Simulation summary

## 80%-Al AlGaN with Si doping of 10^19.5/cm³ at a growth temperature of 900 °C and a relative chemical potential Δμ(N) of −0.75 eV
HSE (32% exact exchange) defect energies with charge neutrality results
base-10 logarithm of the conduction-band electron density in cm⁻³: 15.33
donor supersaturation: 0.509 eV

## 55%-Al AlGaN with Si doping of 10^17.9/cm³ at a growth temperature of 1050 °C and a relative chemical potential Δμ(N) of −0.5 eV
r2SCAN (Freysoldt) results
base-10 logarithm of the conduction-band electron density in cm⁻³: 17.71
log₁₀(([V_cat]_free + [V_cat]_bound)/cm⁻³): 14.70
donor supersaturation: 0.0566 eV

## 30%-Al AlGaN with Si doping of 10^19.25/cm³ at a growth temperature of 1200 °C and a relative chemical potential Δμ(N) of −1 eV
HSE (32% exact exchange) defect energies with charge neutrality results
base-10 logarithm of the conduction-band electron density in cm⁻³: 19.23
log₁₀(([V_cat]_free + [V_cat]_bound)/cm⁻³): 17.30
donor supersaturation: 0.336 eV